We ran r²SCAN-D4/SMD//B3LYP-D4 on the aqueous cleavage of the Si-O bond of Si(OH)3-OSO2OH (a cluster model of SiO2 in sulfuric acid) by OH⁻ with N(CH3)4⁺ (3 further explicit waters, etchant at 1 mol/L, its parts already together, associative path) (remark: this method missed its lab check; no saddle was found, so a constrained structure stands in for it) and found that its ΔG(separated reactants → TS2) for Si–O bond cleavage with transfer of hydrogen at 25 °C is -101.1 kJ mol⁻¹.